DFT results

We ran DFT-HSE06 on the Cl_O-Sc_Zr associate in m-ZrO₂ (charge -1, spin 1/2, on the O site with 3 Zr at a mean 2.09 Å, about C1 symmetry, nucleus: Zr with 6 O at 2.11 to 2.28 Å and 1 Cl at 2.44 Å, with the most spin) (remark: not checked against measurements) and found that its quadrupole coupling eQVzz/h of ⁹¹Zr is -21.3 MHz and its field-gradient asymmetry η is 0.25.